Calculated properties

Within ωB97M-V with measured sublimation enthalpies, the reaction Cu(P(CH3)3)Cp(g) + 25/4 O2(g) → Cu(s) + P(CH3)3(g) + 5 CO2(g) + 5/2 H2O(g) (remark: this method missed its lab check) is found to have a ΔrH(298 K) of -27.64 eV.